[PBE0] RuTeSe (space group P213, cubic) (remark: doubtful: it includes the strain energy of another functional's geometry): energy of mixing from RuTe2 and RuSe2 in the Pa-3 structure = 9.442 meV/atom